{"formula": "tetragonal MgTa4Rh5", "sg": "P4/mmm", "case": "(101) surface, film 11.4 angstroms in thickness", "xc": "GGA-PBEsol", "density of states within about 0.2 eV of the Fermi level [states/eV per atom]": 0.807}
{"formula": "orthorhombic LaInOSe2", "sg": "Aem2", "case": "neutral Vac_Se (next to 1 In), supercell of 30 atoms", "xc": "r2SCAN meta-GGA", "mean outward shift of the defect site's first shell of neighbours [Å]": -0.585, "largest shift of a host atom [Å]": 0.602}
{"formula": "trigonal FeNiTe", "sg": "P-3m1", "case": "2D sheet, 2L", "xc": "HSE06+D3(BJ)", "density of states within about 0.2 eV of the Fermi level [states/eV per atom]": 0.327, "spin polarisation near the Fermi level [%]": -29.42, "largest spin moment on one atom [μB]": 3.179}
{"formula": "B2 ScPt", "sg": "Pm-3m", "case": "(110) surface, film 11.5 angstroms in thickness", "xc": "r2SCAN meta-GGA", "density of states within about 0.2 eV of the Fermi level [states/eV per atom]": 0.542}
{"formula": "2H delafossite CuAlO2", "case": "Se_O, sublattice concentration 1/16", "xc": "WC", "remark": "doubtful: it includes the strain energy of another functional's geometry", "substitution energy [eV]": 5.61}
{"formula": "CrB-type TaB", "case": "Ag_Ta, sublattice concentration 1/14", "xc": "r2SCAN meta-GGA", "density of states within about 0.4 eV of the Fermi level [states/eV per atom]": 0.239}
{"formula": "marcasite FeS2", "sg": "Pnnm", "xc": "optB88-vdW", "calculated smallest direct gap [eV]": 1.199}
{"formula": "rhombohedral ordered Ba0.5Ca0.5F", "sg": "R-3m", "case": "(10-10) surface, film 7.5 angstroms in thickness", "xc": "r²SCAN+SOC", "work function [eV]": 2.46}